| compound | space group | case | method | remark | result |
|---|---|---|---|---|---|
| gas-phase abstraction TiCpCl3 + H → TiCpCl2 + HCl | - | - | ωB97X-D3(BJ) | - | entropy of reaction at 298 K and 1 bar 42.9 J/(mol K); reaction zero-point energy change ΔE$_{ZPE}$ 11.5 kJ/mol |
| amorphous indium gallium zinc oxide with an atomic ratio of In:Ga:Zn = 2:1:2 | - | O atom (bonded to 2 In and 2 Zn; 3.02 Å from the defect) at an O vacancy holding one H (charge -1; as H on metal; the missing O was bonded to 1 In, 1 Ga and 1 Zn; nearest metals Ga at 1.8 Å, Zn at 2.0 Å, In at 2.5 Å, Zn at 3.0 Å and Zn at 3.3 Å) | r²SCAN | not checked against measurements; a learned potential made the glass; it may ionize in a larger cell; metals trap two of the electrons, and in HSE06 such forms are almost never as stable as charge +1; includes a lasting rearrangement of the glass; without the cell's charged background, about 0.2 eV higher per unit of positive charge; with the core hole its sign may differ | initial-state O 1s core-level shift (CLS) from the mean O binding energy in the defect-free film 0.12 eV; change in the atom's initial-state O 1s binding energy on introducing the defect -0.03 eV |
| amorphous indium gallium zinc oxide with an atomic ratio of In:Ga:Zn = 5:1:6 | - | O atom (bonded to 1 In and 3 Zn; 3.18 Å from the defect) at an O vacancy holding one H (charge -1; as H on metal; the missing O was bonded to 3 In; nearest metals In at 1.9 Å, In at 2.2 Å, In at 2.4 Å, In at 2.5 Å and Ga at 3.6 Å) | r²SCAN | not checked against measurements; a learned potential made the glass; it may ionize in a larger cell; metals trap two of the electrons, and in HSE06 such forms are almost never as stable as charge +1; includes a lasting rearrangement of the glass; without the cell's charged background, about 0.2 eV higher per unit of positive charge; with the core hole its sign may differ | initial-state O 1s core-level shift (CLS) from the mean O binding energy in the defect-free film 0.14 eV; change in the atom's initial-state O 1s binding energy on introducing the defect 0.17 eV |
| polar orthorhombic (Pca21) HfO$_2$ | - | epitaxial constraint: polar phase (101), biaxial strain -1%, orientation chosen by lowest energy for this phase | PBEsol | not checked against measurements | energy relative to the polar orthorhombic Pca2_1 film 0.0 meV per formula unit |
| LuPtP | P-6m2 | r2SCAN structure | r2SCAN+SOC | the lattice has imaginary phonons at 295 K in one or more functionals | resistivity–mean free path product for transport along a, constant-λ approximation 16.9 ×10⁻¹⁶ Ω m²; product of bulk resistivity and electron mean free path for current along c, with constant mean free path 14.6 ×10⁻¹⁶ Ω m²; resistivity-mean free path product ρλ in the constant-λ approximation (from the orientationally averaged conductivity) 16.1 ×10⁻¹⁶ Ω m² |
| bare Cu2O(111) | - | surface Cu atom (bonded to O, and to Cl of the adsorbate; 0.7 Å below the adsorbate-free surface's top heavy atom; one of 3 alike) beside the adsorbed product of the step HfCl4 → HfCl3* + Cl*, coverage 0.81 per nm² | r2SCAN on r2SCAN+rVV10 geometries | another termination may be more stable; the surface is metastable, as it has a lower form; the product may have lower forms; less sure, as electrons probably drifted into a level that the hole pulls down | Bader charge on Cu in the core-hole state, including the charge of the hole 1.06 e |
| wurtzite GaN with 33.3% Sc on the cation sublattice, the Sc atoms filling neighboring basal planes in turn | - | no applied stress or strain, modeled with a Ga$_{32}$Sc$_{16}$N$_{48}$ cell | PBEsol | not checked against measurements | thickness coupling coefficient kt² 3.0 % |
| bare Cu(111) surface | - | reaction Ru(EtCp)2 → Ru(EtCp)* + EtCp* (Ru(EtCp)2 = bis(ethylcyclopentadienyl)ruthenium) at a full inhibitor layer of iodoethane (bound by EtI → C2H5* + I*; 2.7 per nm²), less one molecule per cell,, 1.48 nm² supercell | r2SCAN+rVV10 | not checked against measurements; an unconfirmed saddle; the inhibitors move aside, over an unknown barrier | TS energy relative to separated reactants 1.38 eV; E$_a$ from the adsorbed state 2.50 eV; transition-state destabilization by the inhibitor (positive if raised), inhibited minus uninhibited surface at their respective best sites 1.52 eV |
| gaseous RuS2 | - | name: ruthenium disulfide | ωB97X-D3(BJ) | a ground state's spin is unsure | harmonic frequency ω_1 (of 3 modes, lowest first) 136 1/cm; harmonic frequency ω_2 (of 3 modes, lowest first) 582 1/cm; harmonic frequency ω_3 (of 3 modes, lowest first) 587 1/cm |
| bare W(110) surface | - | Mo(CO)6 adsorbed on a full inhibitor layer of CF3COOH (bound by CF3COOH → C2OF3* + O* + ½ H2; 3.4 per nm²), 1.48 nm² supercell | rev-vdW-DF2//r2SCAN+rVV10 | not checked against measurements | E$_{ads}$ of the molecule (negative = bound) 0.05 eV |
| molybdenum | Im$\bar{3}$m, no. 229 | N_i-O_i defect pair, supercell size: 108 sites | PBEsol on rescaled r2SCAN geometries | not checked against measurements; the interaction reaches far, so further shells and periodic images may matter; only an order of magnitude, with no vibrational entropy | log₁₀ K$_{pair}$ at 100 °C (dilute-limit equilibrium ratio of pair concentration to the product of isolated-solute concentrations, all per host atom) 7.3; log₁₀ K$_{pair}$ at 400 °C (dilute-limit equilibrium ratio of pair concentration to the product of isolated-solute concentrations, all per host atom) 4.2 |
| 4H-carborundum | P6$_3$mc, no. 186 | $\mathrm{Ni_{Si}}$ center, Si_h site, net magnetic moment 1 μB when the charge is +1 and 2 μB when it is 0 | r²SCAN | the carrier changes its orbital on the way; from an extrapolated curve; such barriers missed their lab check, and real ones can be far lower | classical thermal barrier for hole capture from the 1D configuration-coordinate model, starting charge state 0 0.01 eV |